We ran hybrid DFT (HSE06) on Mo substituting for Ti in Ti3Se4 (P63/m) (1 in 12) (remark: doubtful: it includes the strain energy of another functional's geometry) and found that its substitution energy E_sub is 1.90 eV.